Simulation summary

When a C DB with three Si nearest neighbours near the interface of SiO2/4H-SiC, polar faces (0.8 Å into the 4H-SiC from interface 2, the C face, (000-1), of 4H-SiC against SiO2, total charge 0, reaction: C• + HCl → C-Cl + H) is calculated with r2SCAN meta-GGA (remark: one path at one site in one model; not checked against measurements), the asymptotic reaction energy (separated reactants to separated products) is 2.89 eV.

We ran PBEsol on HSE06 geometries on an Y_Zr-Y_Zr pair in baddeleyite (ZrO2) (charge -1, spin 1/2, about C1 symmetry, nucleus: Y with 7 O at 2.18 to 2.32 Å, part of the defect, 2.27 Å from the atom with the most spin) (remark: this charge is never the stable one) and found that its net unpaired spin inside the atomic Voronoi polyhedron is -0.005 electrons.